Calculated properties

[HSEsol] TaNb6Mo2 [C2/m]: density of states within about 0.2 eV of the Fermi level = 0.912 states/eV per atom
[hybrid DFT (HSE06)] CaPtGe(10-10) [P-62m], 18.2 Å thick film: density of states within about 0.2 eV of the Fermi level = 0.317 states/eV per atom
[hybrid DFT (HSE06)] WMn2Ga [Fm-3m], (110) surface, 4.1 Å film (remark: doubtful: the cells may be in different spin or electronic states, so their differences needn't come from the stated change): density of states within about 0.2 eV of the Fermi level = 0.348 states/eV per atom, spin polarisation near the Fermi level = -68.26 %, largest spin moment on one atom = 3.470 μB
[r2SCAN+rVV10] La3GeS2(010) [Immm], 8.9 Å thick film: density of states within about 0.2 eV of the Fermi level = 0.362 states/eV per atom
[DFT-PBEsol] TiAl3N4 [I4/mmm]: density of states within about 0.2 eV of the Fermi level = 0.278 states/eV per atom
[r2SCAN+SOC] Sr2PtSn6 [P-3m1], (10-10) surface, 11.6 Å film (remark: doubtful): density of states within about 0.2 eV of the Fermi level = 0.377 states/eV per atom
[hybrid DFT (HSE06)] MoRhP(010) [Pnma], 7.8 Å thick film: density of states within about 0.2 eV of the Fermi level = 0.638 states/eV per atom
[optB88-vdW] HfPd2P2 [P-3m1], (11-20) surface, 7.8 Å film: density of states within about 0.2 eV of the Fermi level = 0.547 states/eV per atom
[r2SCAN+D4] AgCu9(100) [C2/m], 16.2 Å thick film: density of states within about 0.2 eV of the Fermi level = 0.254 states/eV per atom
[DFT (r2SCAN)] In2Te(0001) [P-3m1], 16.6 Å thick film: density of states within about 0.2 eV of the Fermi level = 0.325 states/eV per atom
[r2SCAN+SOC] TaNb8 [I4/mmm]: density of states within about 0.2 eV of the Fermi level = 1.418 states/eV per atom
[DFT (r2SCAN)] eta-AuSn4(001) [Ccce], 9.8 Å thick film (remark: doubtful): density of states within about 0.2 eV of the Fermi level = 0.396 states/eV per atom
[DFT (LDA)] YZr2N3(11-20) [P-3m1], 9.8 Å thick film: density of states within about 0.2 eV of the Fermi level = 0.370 states/eV per atom
[hybrid DFT (HSE06)] Ca2Ni2Zn(100) [Immm], 6.1 Å thick film (remark: doubtful): density of states within about 0.2 eV of the Fermi level = 0.368 states/eV per atom
[hybrid DFT (HSE06)] BaAu2 [I41/amd]: density of states within about 0.2 eV of the Fermi level = 0.326 states/eV per atom
[v2-sregTM] CoCrP2(110) [Pmc21], 8.2 Å thick film: density of states within about 0.2 eV of the Fermi level = 0.546 states/eV per atom, spin polarisation near the Fermi level = -1.82 %, largest spin moment on one atom = 2.271 μB